compound & symmetry & system & functional & remark & bond distance r_Ti–O (bond with the largest elongation, ε_tensile = 12.5%) [Å] & bond distance r_Ti–O (bond with the largest elongation, ε_tensile = 15%) [Å] & bond distance r_Ti–O (bond with the largest elongation, ε_tensile = 17.5%) [Å] & bond distance r_Ti–O (bond with the largest elongation, ε_tensile = 20%) [Å] & bond distance r_Ti–O (bond with the largest elongation, ε_tensile = 22.5%) [Å] & bond distance r_Ti–O (bond with the largest elongation, ε_tensile = 25%) [Å] \\
\hline
cubic STO & Pm3̄m, no. 221 & cubic perovskite structure, in tension along [100], other stresses relaxed & DFT-r2SCAN & in r2SCAN the structure is unstable, or nearly so, even before it's strained & 2.197 & 2.246 & 2.295 & 2.344 & 2.393 & 2.442 \\